Simulation summary

rev-vdW-DF2 gives the reaction Cu(hfac)(vtms)* + O* → Cu(CF3C(O)CC(CF3)O)(vtms)* + OH* on Cu(111) (hfac: hexafluoroacetylacetonate, vtms: vinyltrimethylsilane, SiC5H12) (remark: this method puts whole depositions too far uphill) a reaction energy (each species adsorbed separately) of -0.10 eV.

TASK on r²SCAN geometries predicts that 3C-SiC (F-43m) with B on 6.25% of the C sites (3.0×10²¹ cm⁻³) (periodic array of neutral dopants, at the undoped r2SCAN lattice, no spin-orbit coupling) (remark: the same calculation in HSE06 missed its lab check) has a calculated change in the band gap on doping (between the host-like band edges) of -0.357 eV.

ωB97X-D3(BJ) predicts that gaseous InMe3(CO)⁻ (doublet, anion of: carbonyltrimethylindium) has a shortest In-C distance (center to ligand) of 2.203 Å, a longest In-C distance (center to ligand) of 2.329 Å, a smallest C-In-C angle of 104 degrees and a largest C-In-C angle of 113 degrees.

r²SCAN + T-matrix and Boltzmann transport gives a substitutional Sr atom in carbon (space group Fd-3m, No. 227) (charge -1, 1 unpaired electron, no free-carrier scattering, 1e20 defects/cm³) (remark: this method missed its lab check on dopants that give free carriers; leaves out scattering by the defect's spin or reorientation; its structure depends on the supercell's size) a mean phonon-defect scattering rate (4 THz) of 920 ns⁻¹, a mean phonon-defect scattering rate (6 THz) of 110 ns⁻¹, a mean phonon-defect scattering rate (8 THz) of 42 ns⁻¹, a mean phonon-defect scattering rate (12 THz) of 85 ns⁻¹, a mean phonon-defect scattering rate (16 THz) of 160 ns⁻¹ and a mean phonon-defect scattering rate (24 THz) of 150 ns⁻¹.

one-shot HSE06 on r²SCAN+rVV10 orbitals and geometries gives a vacuum-separated ZrO2 (001) slab containing 6 cation planes and constructed from the non-centrosymmetric orthorhombic structure (space group Pca2_1) (polar axis c, 1×2 cell, with 1 × (OH⁻ added on the positive face and H⁺ added on the negative face) per 53 Å² cell) (remark: not checked against measurements; includes the effect of the field from its faces' net charge; rough, as the bare film leaves this phase) an energy change from the bare film (per pair of charges put on the faces, taking up H2O, negative if favorable) of -0.776 eV.

DD-PBE0 gives interstitial Cl in non-crystalline Ga-Zn oxide of metal ratio Ga:Zn = 1:5 (at a site where it rests at charge -1 as a chloride ion, with Cl bonded to Zn at 2.33 Å, Zn at 2.46 Å, Zn at 2.58 Å, Fermi level at the conduction band minimum, against ½Cl2) (remark: a learned potential made the glass; not checked against measurements; one site in one model; includes a lasting rearrangement of the glass) a formation energy (charge -1) of -1.57 eV.

rev-vdW-DF2 predicts that the reaction Al(acac)* → Al* + acac* on Al/Ni-terminated NiAl(110) (acac: acetylacetonate) (remark: this method missed its lab check) has an activation barrier from the adsorbed reactant of 1.69 eV.

RPBE + harmonic transition-state theory on rescaled rev-vdW-DF2 geometries and vibrations predicts that C out-diffusion at Si-terminated IrSi(011) (axes b < a < c, 1.3 C atoms/nm², from its most stable site 2.15 to 4.3 Å deep to that up to 2.15 Å deep) (remark: not checked against measurements; a whole plane shifted sideways, so it may depend on the slab's size) has a log10 of the rate constant in s⁻¹ (200 °C) of -2.6, a log10 of the rate constant in s⁻¹ (300 °C) of 0.2 and a log10 of the rate constant in s⁻¹ (400 °C) of 2.1.

optB88-vdW//rev-vdW-DF2 predicts that MoOI2 adsorbed on Si-terminated tetragonal MoSi2(112) (remark: the same calculation in rev-vdW-DF2 missed its lab check; some starts fell apart, so it may be short-lived) has an adsorption energy (negative if bound) of -4.49 eV and a formation energy (against Mo(s), HI(g), H2O(g) and H2(g)) of -3.83 eV.

HSE06 ΔSCF predicts that an O atom (bonded to 1 Si at 1.67 Å and 2 Al at 1.93 to 2.08 Å; 0.8 Å into the amorphous Al2O3 from the interface at the Si face (0001) of 4H-SiC) in a stack of Al2O3/4H-SiC(0001) interface (remark: atoms' shifts narrowly missed their lab check; one small model of the interface) has a core-level O 1s binding-energy shift (relative to the mean line inside the amorphous Al2O3) of -0.56 eV.

ωB97M-V//ωB97X-D3(BJ) predicts that the gas-phase dissociation HfMeCl3⁻ → HfCl3⁻ + CH3 (remark: not checked against measurements) has a dissociation energy at 0 K of 2.86 eV.

RPBE//rev-vdW-DF2 gives Cl atom transfer from adsorbed SiCl2 to the Si-terminated C54-TiSi2(111) surface, leaving SiCl* (remark: not checked against measurements) a reaction energy (each species adsorbed separately) of 0.22 eV.

ωB97M-V/C-PCM//B3LYP-D4 predicts that the oxidation of the Ge–Si bond in Ge(OSiH3)(SiH3)2-SiH3 (a cluster model of native-oxide-covered SiGe) by aqueous peracetic acid (3 further explicit waters, etchant at 1 mol/L, multistep oxidation) (remark: this method missed its lab check; the change with temperature is unreliable; ωB97M-V's barriers for Ge and SiGe are far above those from measured etch rates) has a log10 of the Eyring rate per bond in s⁻¹ (80 °C, 1 mol/L of etchant) of -2.3.

transition-state theory on r²SCAN-D4//PBE0-D3(BJ) gives the gas-phase reaction TeCl2 + H2O → TeCl(OH) + HCl (remark: not checked against measurements; the saddle lies below the separated products; the barrier from the reactants' complex may be much higher) a log10 of the rate per molecule in s⁻¹ under 100 Pa of the co-reactant (200 °C) of -1.4, a log10 of the rate per molecule in s⁻¹ under 100 Pa of the co-reactant (300 °C) of -0.7 and a log10 of the rate per molecule in s⁻¹ under 100 Pa of the co-reactant (400 °C) of -0.2.

optB88-vdW//rev-vdW-DF2 predicts that the reaction NiCp(NO)* → Ni(Cp)* + NO* on Ni(111) (remark: this method puts whole depositions too far uphill) has a reaction energy (each species adsorbed separately) of -0.25 eV.

r²SCAN ΔSCF on r²SCAN+rVV10 geometries gives an F atom (bonded to Ti of the surface) of reacted HF (split into F (on Ti) and H (on Ti)) on bare TiN (100) substrate (coverage 0.86 per nm²) (remark: its lab check passed, but had no case like this; other products may be lower) a core-level F 1s binding energy (from the Fermi level, calibrated to one measured line) of 684.00 eV.